First-principles data

triclinic BiCoO(AsO₄) (P1̄, no. 2) was studied in r2SCAN+U, where its largest atomic moment equals 2.61 μB, its magnetisation equals 0.00 T and its lead of parallel spins over the best other order equals -2 meV per magnetic atom.
tetragonal Sm₃Bi₂ (I4/mmm, no. 139) was studied in PBEsol with Hubbard-I f levels, where its theoretical gap in the Hubbard-I limit, where it is zero or a 4f level sets it equals 0.0 eV.
Within r2SCAN meta-GGA, orthorhombic BaEu₂ZnO₅ (Immm, no. 71) is found to have a density of 7.48 g/cm³, an energy above competing phases of 35 meV/atom and a cohesive energy of 5.17 eV/atom.
tetragonal EuLu₂ZnAl₂ (I4/mmm, no. 139) was studied in r2SCAN meta-GGA, where its volume equals 22.9 Å³/atom.
Within r2SCAN meta-GGA, rhombohedral SrCa₂SnS₄ (R3̄m, no. 166) is found to have a density of 3.48 g/cm³, an energy above competing phases of 59 meV/atom and a cohesive energy of 4.54 eV/atom.
tetragonal LiGaSnSe₄ (I4̄, no. 82) was studied in r2SCAN meta-GGA, where its electronic permittivity by r2SCAN equals 6.17.
Rb2NaFeF6 (Fm-3m) was studied in DFT (PBE), where its density equals 3.76 g/cm³, its energy above competing phases equals -35 meV/atom and its cohesive energy equals 4.07 eV/atom.
Within PET-MAD, harmonic (on a structure that the potential relaxed and DFT didn't), tetragonal Hf₂Pd₃ (P4/mmm, no. 123) is found to have a lowest optical phonon at Γ (negative if imaginary) by a learned potential of 28 cm⁻¹, a highest phonon at Γ without the LO shift by a learned potential of 186 cm⁻¹, a lowest phonon among the waves that double the cell (negative if imaginary) by a learned potential of 17 cm⁻¹, a most imaginary phonon (negative, or 0 if there is none) by a learned potential of 0 cm⁻¹, a top of the phonon spectrum by a learned potential of 197 cm⁻¹ and a mean phonon frequency by a learned potential of 119 cm⁻¹.